{"formula": "amorphous GaZnO_x (Ga/Zn = 1/1)", "case": "O atom (bonded to 2 Ga and 1 Zn; 2.88 Å from the defect) at an O vacancy holding one H (charge -1; as H on metal; the missing O was bonded to 2 Ga and 1 Zn; nearest metals Ga at 1.2 Å, Ga at 1.8 Å, Zn at 2.1 Å, Ga at 3.4 Å and Ga at 3.7 Å)", "xc": "r2SCAN meta-GGA", "remark": "not checked against measurements; a learned potential made the glass; metals trap two of the electrons; without the cell's charged background, about 0.2 eV higher per unit of positive charge; with the core hole its sign may differ", "initial-state O 1s binding-energy shift (relative to its element's mean in the defect-free film) [eV]": -0.05, "initial-state O 1s binding-energy shift (relative to the same atom without the defect) [eV]": -0.23}
{"formula": "amorphous InZnO_x (In/Zn = 1/3)", "case": "O atom (neighbours Zn at 1.89 Å (which has 4 O), In at 2.06 Å (4 O), In at 2.30 Å (6 O), Zn at 2.43 Å (5 O)), quenched, defect-free, sample ID 7", "xc": "r2SCAN meta-GGA", "remark": "not checked against measurements; a learned potential made the glass", "initial-state O 1s binding-energy shift (relative to its element's mean in the defect-free film) [eV]": 0.08}
{"formula": "amorphous Ga-Zn oxide (Ga:Zn = 1:2)", "case": "O atom (neighbours Zn at 1.89 Å (which has 2 O), Zn at 1.92 Å (4 O), Zn at 1.95 Å (4 O); 2.8 Å from the defect) at an O vacancy (charge 0; the missing O was bonded to 4 Zn; nearest metals Zn at 1.4 Å, Zn at 1.4 Å, Zn at 1.7 Å, Zn at 3.1 Å and Zn at 3.4 Å)", "xc": "r2SCAN meta-GGA", "remark": "not checked against measurements; a learned potential made the glass; with the core hole its sign may differ", "initial-state O 1s binding-energy shift (relative to its element's mean in the defect-free film) [eV]": -0.65, "initial-state O 1s binding-energy shift (relative to the same atom without the defect) [eV]": -0.91}
{"formula": "amorphous oxide with a metal composition of In:Ga:Zn = 2:3:1", "case": "O atom (bonded to 1 In, 2 Ga and 1 Zn; 3.56 Å from the defect) at interstitial H (charge -1; as a hydroxyl; nearest metals Ga at 2.5 Å, In at 2.7 Å, Ga at 2.9 Å, In at 2.9 Å and Ga at 3.1 Å)", "xc": "r2SCAN meta-GGA", "remark": "not checked against measurements; a learned potential made the glass; metals trap two of the electrons, and in HSE06 such forms are almost never as stable as charge +1; without the cell's charged background, about 0.2 eV higher per unit of positive charge; with the core hole its sign may differ", "initial-state O 1s binding-energy shift (relative to its element's mean in the defect-free film) [eV]": -0.29, "initial-state O 1s binding-energy shift (relative to the same atom without the defect) [eV]": -0.13}
{"formula": "amorphous oxide with a metal composition of In:Ga:Zn = 1:4:1", "case": "O atom (bonded to 3 Ga; 2.38 Å from the defect) at an O vacancy (charge 0; the missing O was bonded to 3 Ga and 1 Zn; nearest metals Ga at 1.4 Å, Ga at 1.8 Å, Ga at 2.4 Å, Zn at 2.5 Å and Ga at 3.7 Å)", "xc": "r2SCAN meta-GGA", "remark": "not checked against measurements; a learned potential made the glass; with the core hole its sign may differ", "initial-state O 1s binding-energy shift (relative to its element's mean in the defect-free film) [eV]": 0.03, "initial-state O 1s binding-energy shift (relative to the same atom without the defect) [eV]": 0.16}
{"formula": "amorphous InGaO_x (In/Ga = 1/5)", "case": "O atom (bonded to 2 Ga; 2.81 Å from the defect) at interstitial H (charge -1; as H on metal; nearest metals Ga at 1.6 Å, Ga at 2.3 Å, Ga at 2.4 Å, Ga at 2.8 Å and Ga at 3.0 Å)", "xc": "r2SCAN meta-GGA", "remark": "not checked against measurements; a learned potential made the glass; usually not the lowest form at this charge; without the cell's charged background, about 0.2 eV higher per unit of positive charge; with the core hole its sign may differ", "initial-state O 1s binding-energy shift (relative to its element's mean in the defect-free film) [eV]": -1.37, "initial-state O 1s binding-energy shift (relative to the same atom without the defect) [eV]": -0.08}
{"formula": "amorphous InGaO_x (In/Ga = 1/2)", "case": "O atom (bonded to 3 Ga; 2.92 Å from the defect) at an O vacancy (charge 0; the missing O was bonded to 3 Ga; nearest metals Ga at 1.6 Å, Ga at 1.7 Å, Ga at 2.3 Å, Ga at 2.9 Å and Ga at 3.1 Å)", "xc": "r2SCAN meta-GGA", "remark": "not checked against measurements; a learned potential made the glass; with the core hole its sign may differ", "initial-state O 1s binding-energy shift (relative to its element's mean in the defect-free film) [eV]": -0.15, "initial-state O 1s binding-energy shift (relative to the same atom without the defect) [eV]": -0.03}
{"formula": "amorphous oxide with a metal composition of In:Ga:Zn = 1:2:1", "case": "O atom (bonded to 2 Ga and 2 Zn; 2.89 Å from the defect) at an O vacancy with one H 3.9 Å away (charge -1; as H on metal; the missing O was bonded to 2 Ga and 1 Zn; the metals nearest to the vacant site are Ga at 1.3 Å, Ga at 2.1 Å, In at 2.1 Å, Ga at 3.3 Å and Ga at 3.4 Å)", "xc": "r2SCAN meta-GGA", "remark": "not checked against measurements; a learned potential made the glass; metals trap two of the electrons, and in HSE06 such forms are almost never as stable as charge +1; without the cell's charged background, about 0.2 eV higher per unit of positive charge; with the core hole its sign may differ", "initial-state O 1s binding-energy shift (relative to its element's mean in the defect-free film) [eV]": -0.27, "initial-state O 1s binding-energy shift (relative to the same atom without the defect) [eV]": -0.08}